formula & space group & theory & calculated energy band gap [eV] \\
\hline
rhombohedral Tl$_{3}$U$_{3}$VS$_{8}$ & R$\bar{3}$m, no. 166 & r²SCAN+rVV10 & 0.00 \\